Q: What does r2SCAN give for the (2 1 1) surface of cubic copper(I) tetracyanoborate (CuBC4N4) (space group #215) (top layer 2 N, then 2 C (out of 3 C), CuBCN and 2 N, from the bulk band edges)?
A: The E_vac − E_CBM is 4.05 eV.

Q: What does r2SCAN give for the (001) surface of monoclinic ScOF (space group P21/c) (ending in O over F, from the bulk band edges)?
A: The E_vac − E_CBM is 3.01 eV.